Computed values

bare TiN(100), etch step *NH2 + *NH → *N + NH3(g) (NH3 forming from NH2 and a neighbouring NH; once the site has reacted with 3 HCl), 1.16 nm² cell; RPBE//r2SCAN+rVV10 (remark: not checked against measurements; the initial surface has a lower form; the initial surface may have a lower form); reaction energy (to the separated products) -1.03 eV
aqueous equilibrium [CeF5(H2O)2]⁻ + F⁻ ⇌ [CeF6]²⁻ + 2 H2O; LC-ωPBE-D3(BJ)/SMD//B3LYP-D4 with no outer waters (remark: the same calculation in ωB97M-V/SMD missed its lab check; the method's mean absolute error on like measurements is 8.8 log units); log10 of the binding constant at 25 °C 16.2
reaction of adsorbed TiBr₄ with adsorbed AlCl₃ to give adsorbed AlBrCl₃ and adsorbed TiBr₃ on Al-terminated γ-TiAl(110); rev-vdW-DF2 (remark: this method puts whole depositions too far uphill); reaction energy (each species adsorbed separately) 0.61 eV
fluorite CaF₂, Cᵢ; DD-RSH-CAM (remark: the guest may have taken a host atom's site); distance from the C atom to its nearest neighbour, F (charge +4) 1.27 Å
TiSi₂ in Fddd, no. 70, freestanding 1.7-nm-thick (001)-oriented thin film, with a the shortest axis and c the longest, 8 atomic layers, with 5.1 F atoms/nm² adsorbed in an ordered layer on the top face; PBEsol on rescaled r2SCAN geometries (remark: this method missed its lab check on elements' work functions); work function (mean of the top and bottom faces) 4.68 eV
the reaction Ti(CH3CH(CH2)CH3)Cl3* → TiCl3* + CH3CH(CH2)CH3* on Al-terminated Al3Ti(110); rev-vdW-DF2 (remark: this method missed its lab check); activation barrier from the adsorbed reactant 0.58 eV
monoclinic HfO2 in P21/c, N on O's site next to interstitial Li, in its lowest form at each charge; hybrid DFT (HSE06) (remark: the pair may not be bound; not checked against measurements); change in formation energy at a hydrostatic volume change of -1.5% (charge +2, Fermi level at the valence band top) 108 meV; change in formation energy at a hydrostatic volume change of +1.5% (charge +2, Fermi level at the valence band top) -126 meV; change in formation energy at -2% biaxial strain in the (001) plane (charge +2, Fermi level at the valence band top) 13 meV; change in formation energy at -1% strain under uniaxial stress along [100] (charge +2, Fermi level at the valence band top) -12 meV; change in formation energy at +1% strain under uniaxial stress along [100] (charge +2, Fermi level at the valence band top) 8 meV
isolated system of one neutral sulfur atom and one neutral chlorine atom, lowest electronic state found, relative to the separate atoms; scalar-relativistic CCSD(T) (remark: not checked against measurements); interaction energy (1 Å apart) 75.03 eV; interaction energy (1.1 Å apart) 46.02 eV; interaction energy (1.2 Å apart) 27.12 eV; interaction energy (1.3 Å apart) 15.11 eV; interaction energy (1.4 Å apart) 7.586 eV; interaction energy (1.5 Å apart) 2.949 eV
Os in P6₃/mmc, no. 194, freestanding 2.38-nm-thick (0001)-oriented thin film, 11 atomic layers, 300 K, current along [11-20]; DFT (r2SCAN) (remark: not checked against measurements); ballistic conductance per width 38.7 G₀/nm; ballistic conductance per cross-sectional area 1.26 ×10¹⁵ S/m²; ratio to the bulk's ballistic conductance per area 1.07; ratio to the bulk's conductivity (at the same constant relaxation time) 0.987
gas-phase dissociation GaMe(OSiH3)⁻ → GaMe + SiH3O⁻; ωB97M-V//ωB97X-D3(BJ) (remark: not checked against measurements); dissociation energy at 0 K 1.63 eV
NiSi in Pnma, Sn migration by the vacancy mechanism, on Si's site, paired with a vacancy of Si, axes b < a < c; RPBE on r2SCAN geometries (remark: the same calculation in r2SCAN missed its lab check; an upper bound); activation energy of diffusion at a fixed vacancy concentration 1.06 eV
YNi4P2 in P42/mnm, r2SCAN structure; LAK; mean Fermi velocity 2.45 ×10⁵ m/s